Calculated properties

rhombohedral As1 Sn2 Te1 (R3̄m)
functional: DFT (PBEsol)
single-crystal elastic constant C13: 51.47 GPa
single-crystal elastic constant C33: 78.38 GPa
single-crystal elastic constant C44: 25.16 GPa
Hill-averaged Poisson ratio: 0.388
longitudinal sound speed in the polycrystalline material: 3.383 km s⁻¹
speed of sound (shear waves, polycrystal): 1.449 km s⁻¹

orthorhombic Ru3 Ta1 Ti2(010) surface (Cmmm), 13.0 Å film
functional: PET-OMat-S (machine-learned potential)
surface energy per unit area: 2.2 J m⁻²